Computed values

* I-4 Ti3Ge(110) on Fm-3m Au(110), fit 3: r2SCAN+rVV10 work of separation 3.25 J/m², shortest distance across 2.56 Å, contact potential -1.40 eV
* orthorhombic BaB2Se6(001) covered by monoclinic Pt3Si(10-1): r2SCAN+rVV10 (remark: this method failed a lab check: work of separation) work of separation 0.653 J/m²
* tetragonal Hf3Te2(001) covered by cubic Fe(100): r2SCAN+rVV10 work of separation 0.972 J/m², shortest distance across 2.57 Å, contact potential -0.358 eV
* bcc Nb(110) covered by tetragonal ZrAl3(001), coincidence cell 2: r2SCAN+rVV10 work of separation 3.92 J/m², shortest distance across 2.68 Å, contact potential -0.517 eV
* tetragonal ZrO2(001) covered by monoclinic NdS2(100): r2SCAN+rVV10 work of separation 1.07 J/m², shortest distance across 2.25 Å, interface dipole -0.0668 eV
* Fm-3m NdTe(100) on F-43m AlAs(100): r2SCAN+rVV10 (remark: this method failed a lab check: work of separation) work of separation 1.07 J/m²
* monoclinic TaSb2(10-1) covered by body-centered tetragonal In(101), coincidence cell 3: r2SCAN+rVV10 work of separation 1.17 J/m², shortest distance across 2.90 Å, contact potential -1.02 eV
* cubic TiC(100) covered by ZrSi2-type HfGe2(010): r2SCAN+rVV10 work of separation 2.56 J/m², shortest distance across 1.99 Å, contact potential -0.841 eV
* Pnma TiSi(001) on R-3m Sb(0001): r2SCAN+rVV10 work of separation 1.04 J/m², shortest distance across 2.70 Å, contact potential -0.289 eV
* C-type Pr2O3(110) covered by hexagonal Tm(0001): r2SCAN+rVV10 (remark: this method failed a lab check: work of separation) work of separation 1.78 J/m²
* tetragonal TiSb2(110) covered by orthorhombic AuSn4(010): r2SCAN+rVV10 work of separation 1.43 J/m², shortest distance across 2.76 Å, contact potential -0.324 eV
* I4/mcm FeSn2(110) on Pm-3m Fe4N(111): r2SCAN+rVV10 work of separation 2.74 J/m², shortest distance across 2.55 Å, contact potential -0.356 eV
* tetragonal CaO2(001) covered by orthorhombic Si2CN4(100): r2SCAN+rVV10 work of separation 1.21 J/m², shortest distance across 1.76 Å, interface dipole 2.22 eV
* Fddd TiGe2(001) on Cmcm TiSi2(010): r2SCAN+rVV10 work of separation 3.16 J/m², shortest distance across 2.52 Å, contact potential 0.267 eV
* Fm-3m LaS(100) on Fm-3m NbC(100): r2SCAN+rVV10 work of separation 1.25 J/m², shortest distance across 2.64 Å, contact potential -1.76 eV
* P42/mnm CrO2(100) on Fm-3m CaS(100): r2SCAN+rVV10 (remark: this method failed a lab check: work of separation) work of separation 0.663 J/m²
* rhombohedral CaCN2(01-12) covered by hexagonal WC(10-10): r2SCAN+rVV10 (remark: this method failed a lab check: work of separation) work of separation 0.859 J/m²
* cubic Mg2Ge(110) covered by orthorhombic Ba2ZnAs2(010): r2SCAN+rVV10 work of separation 0.603 J/m², shortest distance across 2.95 Å, interface dipole -1.81 eV
* tetragonal InGaP2(112) [zincblende (110)] covered by CrB-type TaB(010): r2SCAN+rVV10 (remark: this method failed a lab check: work of separation) work of separation 3.45 J/m²
* P-3m1 PtSe2(0001) on Pm-3m BaNbO3(111): r2SCAN+rVV10 work of separation 2.01 J/m², shortest distance across 2.43 Å, contact potential 0.862 eV
* C2/c SrGeO3(10-1) on P63mc CdSe(11-20), fit 2: r2SCAN+rVV10 work of separation 0.517 J/m², shortest distance across 2.21 Å, interface dipole -0.851 eV
* Re(0001) on Sr-ended SrHfO3(010) (orthorhombic perovskite structure): r2SCAN+rVV10 (remark: this method failed a lab check: a work of adhesion's change between two substrates) work of separation 0.990 J/m², work of adhesion (at most twice the metal's surface energy) 0.990 J/m², contact angle 134 degrees
* Cmc21 Bi2GeO5(110) on Cmc21 HfGeTe4(010): r2SCAN+rVV10 work of separation 0.281 J/m², shortest distance across 2.64 Å, interface dipole -0.666 eV
* hexagonal NbSi2(10-10) covered by cubic ZrC(100): r2SCAN+rVV10 work of separation 2.54 J/m², shortest distance across 1.93 Å, contact potential 0.371 eV